{"formula": "hydroxylated monoclinic HfO2(-111) surface with terminal and bridging OH densities of 2.3 and 2.3 nm⁻², respectively", "case": "reaction OH* + MeSO3H → O3SMe* + H2O (surface group's replacement), 1.31 nm² supercell", "xc": "r²SCAN+rVV10", "length of the newly formed Hf-O bond in the product [Å]": 2.21}
{"formula": "SiOCH, modeled as methylated amorphous SiO2 with 2.8 Si-CH3 and 1.4 OH per nm²", "case": "reaction O-H* + HfCpCl3 → O-HfCl3* + CpH (HfCpCl3 = trichloro(cyclopentadienyl)hafnium), surface cell area 1.45 nm²", "xc": "r²SCAN+rVV10", "remark": "one patch of a glass that a learned potential made; the slab may have a lower form", "Hf–O bond length of the newly formed bond in the product [Å]": 1.90}